First-principles data

monoclinic HfO2 (space group P21/c), F on O's site next to interstitial H, charge +1, spin 1/2, on the O site with 3 Hf at a mean 2.08 Å, about C1 symmetry, nucleus: O with 4 Hf at 2.12 to 2.29 Å, 2.13 Å from the atom with the most spin by r²SCAN on HSE06 geometries (remark: this charge is never the stable one; the sign means little, as η is near 1) → quadrupole coupling eQVzz/h of ¹⁷O 0.32 MHz